Sc4RhZn (F-43m) by DFT (r2SCAN) → mean Bader basin volume V_Bader of Sc 14.6 Å3, mean Bader basin volume V_Bader of Rh 32.2 Å3, mean Bader basin volume V_Bader of Zn 27.5 Å3
Y2Pd4InSi3 (P-4m2) by DFT (r2SCAN) → lightness in the CIE L*a*b* color space 76, a* coordinate in CIELAB color space 6, yellowness (b*) 7, chroma in the CIE L*a*b* colour space 9